Simulation summary

Compound  System  Theory  Remark  Result
AbBcA BaCcB configuration of double-layer In2S3 (α-In2Se3 structure type, outer cations tetrahedral, inner cations octahedral)  with -2% biaxial strain applied, stacking notation starts at the bottom, capitals mark anions  LDA  not checked against measurements; a layer's own planes slip at some shifts, so it may keep its form only by symmetry  computed energy band gap 1.0 eV
aqueous-phase oxidation of the Si-Si bond of SiH3-SiH3 (Si cluster model) by Br2  single-step oxidation in 1 M etchant, 3 extra water molecules treated explicitly  LC-ωPBE-D3(BJ)/SMD//B3LYP-D4  this method missed its lab check  Gibbs free energy of the reactant complex relative to the separated reactants at 25 °C 31.4 kJ/mol; Gibbs energy of the transition state relative to the separated reactants (Si-O forms, Si-Br forms, Si-Si breaks and Br-Br breaks, 25 °C) 101.6 kJ/mol; ΔG(separated reactants → product complex) at 25 °C -283.7 kJ/mol
α-cristobalite SiO2(101) at a single-silanol coverage of 4.9 groups/nm²  etch step (*CH2)SiF3 + H2O(g) → *CH3 + SiF3(OH)(g) (H2O breaking the last Si-C back bond), 1.63 nm² surface cell  transition-state theory on rev-vdW-DF2//r2SCAN+rVV10  r2SCAN+rVV10 missed its lab check on barriers  log base 10 of the number of barrier crossings per second per open site from the gas at 25 °C and 1 Torr -21.3; log base 10 of the number of barrier crossings per second per open site from the gas at 250 °C and 1 Torr -11.6; log base 10 of the number of barrier crossings per second per open site from the gas at 600 °C and 1 Torr -6.3; log10 of the rate constant in s⁻¹ for reaction from the adsorbed state at 25 °C -19.8; log10 of the rate constant in s⁻¹ for reaction from the adsorbed state at 250 °C -6.5; log10 of the rate constant in s⁻¹ for reaction from the adsorbed state at 600 °C 0.5
rutile titanium dioxide  Ru on the Ti site, charge 0, spin 1, about D2h symmetry, nucleus: O with 3 Ti at 1.94 to 1.98 Å, 4.58 Å from the atom with the most spin, mean of 8 alike  PBEsol on HSE06 geometries  -  ¹⁷O A_iso -0.10 MHz; ¹⁷O anisotropic hfi parameter (A∥ − a)/2 -0.39 MHz; e²qQ/h for ¹⁷O 0.99 MHz; local spin population from Voronoi analysis 0.004 electrons